DFT results

compound	system	functional	remark	result
amorphous Si₃N₄ film surface with NH₂ and NH site densities of 4.3 and 4.3 nm⁻², respectively	reaction N-H* + Ru(tmm)(CO)3 → N-Ru(CO)3(tmm·H)* (Ru(tmm)(CO)3 = tricarbonyl(trimethylenemethane)ruthenium) at a full inhibitor layer of benzenethiol (bound by PhSH + NH2* → C6H5S* + NH3; 3.4 per nm²), less one molecule per cell,, 1.16 nm² supercell	ωB97M-V//r2SCAN+rVV10	not checked against measurements; its edge-sharing tetrahedra may be unusually reactive; one patch of a glass that a learned potential made; the slab has a lower form	transition-state energy (relative to the separated reactants) 1.06 eV; activation barrier (from the adsorbed state) 1.67 eV; shift of the transition-state energy by the inhibitor (inhibited less uninhibited surface, each at its best site) 0.51 eV; reaction energy (from the separated reactants to the adsorbed products) 0.03 eV
gas-phase dissociation Mo(iPrCp)2H2 → Mo(iPrCp)2H + H	-	PBE0-D3(BJ)//ωB97X-D3(BJ)	not checked against measurements	bond dissociation energy at 0 K 2.71 eV
SiOCH, modeled as methylated amorphous SiO₂ with 2.8 Si-CH₃ and 1.4 OH per nm²	SiH3(NSi2H6) adsorbed, 1.45 nm² supercell, gas pressure 10 Pa	transition-state theory on HSE06-D3(BJ)//r2SCAN+rVV10	not checked against measurements; one patch of a glass that a learned potential made; the slab may have a lower form	log10 of the equilibrium fractional coverage by the intact molecule, ignoring reactions (250 °C) -6.4
S_Ru substitutional defect at the Σ7 (321)[-111] symmetric tilt GB in RuAl (CsCl type)	replacing Ru at the most compressed boundary site, coverage of one solute atom per 1.00 nm²	DFT (r2SCAN)	not checked against measurements; the solute relaxes over 1 Å off that site	segregation energy from a substitutional site in bulk RuAl (negative if bound) -1.29 eV
initially adsorbate-free TiN(100) slab with Cl added at an areal density of 8.4 nm⁻²	recoil ejection of Cl from the surface, 0.71 nm² slab at 0 K, outermost Cl with 1 bond to substrate Ti, launched at 3.678 eV along the outward normal, single run	r2SCAN molecular dynamics	-	greatest force pulling the Cl back 2.31 eV/Å; rise of the Cl at the greatest force 0.49 Å; angle of its flight from the normal (as the Cl comes clear) 0 degrees; kinetic energy of its lateral motion (as the Cl comes clear) 0.00 eV; kinetic energy of the slab (as the Cl comes clear) 0.58 eV; largest displacement in the slab (as the Cl comes clear) 0.26 Å
transition state 1 in the aqueous-phase Zr–O scission of the ZrO₂ model cluster ZrF₃-OZr(OH)₃ by HF	3 further explicit waters, etchant at 1 mol/L, a path on which the metal first binds the new group; at this point: Zr-F forms and H transfer	ωB97M-V/SMD//B3LYP-D4	-	Zr-O Wiberg bond order (bond to the leaving group) 0.46; intrinsic atomic orbital charge on the central Zr 1.93 e; intrinsic atomic orbital charge on the leaving O -0.82 e; Zr-F Wiberg bond order (forming bond) 0.05
gaseous Li(O2CH)⁻	doublet, anion of: (formato)lithium	ωB97X-D3(BJ)	more diffuse functions might bind the anion more	Li-O distance (center to ligand) 1.951 Å; O-Li-O angle 69 degrees
clean GaN(10-10) surface	etch step *NH2 + *NH → *N + NH3(g) (NH3 forming from NH2 and a neighbouring NH; once the site has reacted with 3 HCl), 0.99 nm² surface cell	r2SCAN+rVV10	the initial surface may have a lower form	zero-point correction to the activation barrier -0.18 eV; zero-point correction to the reaction energy (to the separated products) -0.16 eV
W(110) (clean surface)	reaction [C6H5N]H* + Ta(NtBu)(NMe2)3 → [C6H5N]Ta(NtBu)(NMe2)2* + HNMe2 (Ta(NtBu)(NMe2)3 = (tert-butylimido)tris(dimethylamido)tantalum) at a full inhibitor layer of aniline (bound by aniline → C6H6N* + ½ H2; 2.0 per nm²), 1.48 nm² supercell	r2SCAN+rVV10	-	reacting H-N distance at the transition state (shorter of two) 1.19 Å; reacting H-N distance at the transition state (longer of two) 1.41 Å; reacting Ta-N distance at the transition state (shorter of two) 2.26 Å; reacting Ta-N distance at the transition state (longer of two) 2.36 Å
pristine C54-TiSi₂(001)	inhibitor layer of aniline (bound by aniline → C6H6N* + H*), 1.57 nm² supercell	rev-vdW-DF2//r2SCAN+rVV10	r2SCAN+rVV10 missed its lab check on layers' densities and losses; its electronic state is in doubt; the full layer is bonded otherwise than a lone molecule; the slab has a lower form	reaction energy per added molecule (from 4.5 to 5.1 per nm²) -0.49 eV
aqueous conversion of [MoO3F2(H2O)]²⁻ (distorted octahedral, singlet) to [MoO3F2]²⁻ (trigonal bipyramidal, singlet)	mass-balanced with liquid-phase water	ωB97M-V/SMD//B3LYP-D4 with no outer waters	not checked against measurements	standard Gibbs energy change at 25 °C -13.1 kJ/mol
diamond cubic silicon	substitutional Pd atom, charge +1, spin 1/2, about C3v symmetry, nucleus: Si with 3 Si at 2.34 to 2.38 Å and 1 Pd at 2.38 Å, 3.99 Å from the atom with the most spin, mean of 3 alike	PBEsol on HSE06 geometries	-	net spin on the atom (in its Voronoi cell) 0.038 electrons
gas-phase CrOCl₂ fragmenting into CrCl₂ and atomic oxygen	-	r2SCAN-D4//ωB97X-D3(BJ)	not checked against measurements	bond dissociation energy at 0 K 5.25 eV
a free-standing (111) film of 5 cation layers cut from polar orthorhombic (Pca21) HfO2	polar axis c, in-plane lattice relaxed, with areas as cut, bare	r2SCAN+rVV10	not checked against measurements	mean bond length of O bound to 2 cations (at the polarization's positive face) 2.01 Å; mean Bader charge of O bound to 2 cations (at the polarization's positive face) -1.29 e; mean bond length of O bound to 3 cations (at the polarization's positive face) 2.15 Å; mean Bader charge of O bound to 3 cations (at the polarization's positive face) -1.34 e; mean bond length of O bound to 4 cations (at the polarization's positive face) 2.16 Å; mean Bader charge of O bound to 4 cations (at the polarization's positive face) -1.34 e
amorphous InGaZnO_x (In/Ga/Zn molar ratio 1/3/6)	O atom (bonded to 4 Zn; 3.78 Å from the defect) at interstitial H (charge -1; as H on metal; nearest metals Ga at 1.6 Å, Zn at 1.9 Å, Ga at 2.5 Å, Zn at 3.2 Å and Zn at 3.5 Å)	DFT (r2SCAN)	such values missed their lab check; a learned potential made the glass; usually not the lowest form at this charge	quadrupole coupling C_Q of ¹⁷O 0.69 MHz; field-gradient asymmetry η 0.71
adsorbed SiH₂Cl₂ on bare Ir(111)	coverage 0.98 per nm², reacted: split into SiCl2 (on Ir) and 2 × H (on Ir), 2 Si-H bonds opened	r2SCAN+rVV10	-	shortest bond from adsorbate Si to surface Ir 2.29 Å; shortest bond from adsorbate Cl to surface Ir 2.65 Å; shortest bond from adsorbate H to surface Ir 1.70 Å